With MACE-MPA-0 (machine-learned potential), we obtain for Mg4Zn4TeSSe6 (Cm) an enthalpy of formation of -0.95 eV/atom. Calculations on tetragonal PtNiAl2 (I-4m2) with HSE06 yield an enthalpy of formation of -0.90 eV/atom. Calculations on V2MoSe6 (P-6m2) with MACE-MPA-0 (machine-learned potential) (remark: doubtful: it includes the strain energy of another functional's geometry) yield an enthalpy of formation of -0.69 eV/atom. Calculations on Ag8Al3Ga3 (Pm) (Pm order with 29% unlike pairs) with r2SCAN yield an enthalpy of formation of 0.01 eV/atom. With SCAN, we obtain for rhombohedral In6PAs5 (R3) (remark: doubtful: it includes the strain energy of another functional's geometry) an enthalpy of formation of -0.33 eV/atom. With MACE-MPA-0 (machine-learned potential), we obtain for triclinic TaV3Co4Ge4 (P-1) an enthalpy of formation of -0.34 eV/atom. With r2SCAN, we obtain for tetragonal KZn4As3 (P4/mmm) an enthalpy of formation of -0.39 eV/atom. Calculations on tetragonal IrPt (I41/amd) with PET-OMAD-S (machine-learned potential) yield an enthalpy of formation of 0.05 eV/atom. Calculations on trigonal TeAsBr (P3m1) with PET-MAD-S 1.6+D3(BJ) (machine-learned potential) yield an enthalpy of formation of -0.35 eV/atom. Calculations on hexagonal Cr3Ge (P63/mmc) with LDA yield an enthalpy of formation of 0.02 eV/atom. With r2SCAN, we obtain for Hf6CuTe2 (P-62m) an enthalpy of formation of -0.42 eV/atom. Calculations on LiZn2AlSe4 (I-4) with SevenNet-l3i5 (machine-learned potential) yield an enthalpy of formation of -0.90 eV/atom.